DFT results

Task: estimate the r²SCAN result for InGa5N5As (space group P3m1).
Answer: volume 14 Å³/atom

Q: What does HSE give for LiRhSe2 (space group No. 160)?
A: The calculated band gap is 1.7 eV.